DFT results

* InAlP2 (P-4m2), Ru on In's site: DD-RSH-CAM shortest Ru–P separation, defect charge +1 2.28 angstrom, off-centre displacement of the Ru atom at charge +1 0.02 angstrom, shortest Ru–P separation, defect charge 0 2.31 angstrom, off-centre displacement of the Ru atom at charge 0 0.02 angstrom, shortest Ru–P separation, defect charge -1 2.31 angstrom, off-centre displacement of the Ru atom at charge -1 0.01 angstrom
* Ga3AlP4 (P-43m), Ru on Al's site, an ordered alloy: DD-RSH-CAM shortest Ru–P separation, defect charge -2 2.32 angstrom, off-centre displacement of the Ru atom at charge -2 0.01 angstrom